Computed values

2H-MoS2 (P63/mmc), Gd on Mo's site by DD-RSH-CAM (remark: not converged with the cell's size; this method missed its lab check; 4f levels left out) → (−2/−1) double acceptor level below the conduction band 0.53 eV